DFT results

Compound; Symmetry; Method; Remark; net spin moment [μB per atom]
B2SeS; P-1; HSE06; -; 0.00
KNaSr3Ir8Si8; P4/nmm; r2SCAN+rVV10; -; 0.00
Al3Li3Se4SiTe4; P2, monoclinic; r2SCAN+rVV10; -; 0.00
MgSe (magnesium selenide); P2/m, monoclinic; r2SCAN+rVV10; -; 0.00
Cu3Ga4Se8; P1, triclinic; r2SCAN+rVV10; -; 0.00
SnSbTe2I; P321; r2SCAN+rVV10; -; 0.00
Bi2SeY3; P-3m1, trigonal; r2SCAN+rVV10; -; 0.00
GeS4Sr3; Pmn21, orthorhombic; HSE06; -; 0.00
Ca6ZrO8; Fm-3m; r2SCAN; -; 0.00
F2O4SbTa; P32, trigonal; r2SCAN; -; 0.00
AlCd3Cu8GdS12Se4Sn3; Pm, monoclinic; r2SCAN; the magnetic order is undecided; 0.22
Sc2InB3; P-3m1; r2SCAN; -; 0.00
Ga15Ge2In16P31; R3m, rhombohedral; r2SCANh; -; 0.00
Bi2O2S3Sr2; C2/m, monoclinic; r2SCAN; -; 0.00
YAu4In5Sn2; P-42m; PBEsol; -; 0.00
B2O6S; C2/m, monoclinic; r2SCAN+rVV10; -; 0.00
Ta4HgTe2; I4/mmm; r2SCAN; -; 0.00
Bi2Ga6KRh8; P4/mmm, tetragonal; r2SCAN; -; 0.00
CoCuLi4Ni2Sn4; P21/m, monoclinic; r2SCAN; -; 0.00
BaLa5AlO2Te; P4/mmm; r2SCAN+rVV10; -; 0.00
Na6O9S2; Fm-3m, cubic; PBEsol; -; 0.00
FeRu2Te3Zr3; Imm2, orthorhombic; r2SCAN+rVV10; -; 0.00
ORbSc2Te2; P4/mmm, tetragonal; r2SCAN; -; 0.00
Cu6HfO8; Fm-3m; r2SCAN+U; -; 0.00
MnFeSi2; P21; r2SCAN; -; 0.79
Pt2Si3; Pnma, orthorhombic; r2SCAN; -; 0.00
ordered Hf0.75Ti0.25O2; P-1, triclinic; r2SCAN; -; 0.00
PdCu2Be6; I4/mmm; r2SCAN+rVV10; -; 0.00
YPd6O8; Fm-3m; r2SCAN; the magnetic order is undecided; 0.05
AgSbS2 (silver antimony sulfide); Pnma, orthorhombic; r2SCAN+rVV10; -; 0.00
HfPd5Te2; I4/mmm; r2SCAN; -; 0.00
CuNi35Pd6Ta14; Pm, monoclinic; r2SCAN; -; 0.00